Simulation summary

Q: What does PET-MAD-S 1.6 (machine-learned potential) give for a W-on-Zr substitution in Zr₂Si (dizirconium silicide) in I4/mcm (substitution level 1/16)?
A: The ΔE_sub is 1.35 eV.